Simulation summary

Cs2Ag3ZrF12 [R-3m]
functional: r²SCAN
atomic volume: 19.3 Å^3/atom

LiCoN [Pnma]
functional: r²SCAN
formation enthalpy: -0.13 eV atom⁻¹

Ba2NiRuO6 [Fm-3m]
functional: r2SCAN+U
formation enthalpy: -2.07 eV atom⁻¹

Be7B3O7N3 [Pmm2]
functional: GGA-PBE
compression modulus: 249 GPa

CsAg5TeS2 [P4/mmm]
functional: r2SCAN+rVV10
formation enthalpy: -0.38 eV atom⁻¹

Ag2InGaS4 [I-4]
functional: HSE
calculated direct band gap: 1.85 eV
density ρ: 4.71 g/cc
decomposition energy (negative if stable): 1 meV atom⁻¹

Cs2PbCrCl6 [I4/mmm]
functional: r2SCAN+U+rVV10
remark: the magnetic order is undecided
net magnetic moment μ: 0.00 μB/atom

Hg3WO6 [P-1]
functional: r2SCAN+rVV10
G-modulus: 15 GPa
E: 40 GPa

scheelite-type BaWO4
functional: DD-r2SCANH with spin-orbit coupling
minimum direct energy gap less the fundamental gap with the dielectric-dependent hybrid DD-r²SCANH: 0.06 eV

LiPN2 [I-42d]
functional: GGA-PBE
G-modulus: 99.2 GPa
E: 239 GPa

As2TeSe2 [Cm]
functional: r2SCAN+D4
atomic volume: 29.5 Å^3/atom

cubic Laves phase GdIr2
functional: r²SCAN
density ρ: 16.62 g/cc
decomposition energy (negative if stable): -170 meV atom⁻¹
cohesive energy of the solid: 6.92 eV atom⁻¹
D(E_F): 0.46 per eV per atom

CsAgH2 [P4/mmm]
functional: r²SCAN
formation enthalpy: -0.10 eV atom⁻¹

layered LiCoO2
functional: r²SCAN
density ρ: 5.12 g/cc
decomposition energy (negative if stable): -56 meV atom⁻¹
cohesive energy of the solid: 4.75 eV atom⁻¹
measured: density 5.05 g/cm³ (layered rhombohedral)

CsTl4BrF4 [P4mm]
functional: HSE
calculated direct band gap: 3.22 eV

MnBr2 [P-3m1]
functional: r2SCAN+U
maximum local moment m_max: 4.58 μ_B
spontaneous magnetization: 0.00 T
energy by which FM order is favored over the best competing order: -1 meV per magnetic atom
measured: ordered moment 5 μB (CdI2 type, for Mn)